4H-SiC (P63mc), N on C's site next to S on C's site, 4H polytype, charge 0, spin 1/2, on the hexagonal site of C and the quasi-cubic site of C, about Cs symmetry by PBEsol on HSE06 geometries (remark: probably depends on the cell's size) => total spin-up minus spin-down population of the C atoms 0.32 electrons, total spin-up minus spin-down population of the N atoms 0.00 electrons, total spin-up minus spin-down population of the S atoms 0.02 electrons, total spin-up minus spin-down population of the Si atoms 0.66 electrons